AM05 gives Pb$_6$S$_5$ (C2/m) (under biaxial strain of +2% in the (001) plane) an electronic DOS in a window of about ±0.4 eV centered on the Fermi energy of 0.188 states/eV per atom. EV93 gives AlFeZn (Fmm2) an electronic DOS in a window of about ±0.4 eV centered on the Fermi energy of 0.759 states/eV per atom, a spin polarization P close to the Fermi level of -35.15 % and a largest on-site spin moment of 1.521 μB. r2SCAN+SOC predicts that ScInGeAl (P-1) has an electronic DOS in a window of about ±0.4 eV centered on the Fermi energy of 0.374 states/eV per atom. optB86b-vdW gives C$_2$SnV$_3$ (P6$_3$/mmc) (lattice parameters set to V$_3$AlC$_2$ values) an electronic DOS in a window of about ±0.4 eV centered on the Fermi energy of 0.730 states/eV per atom.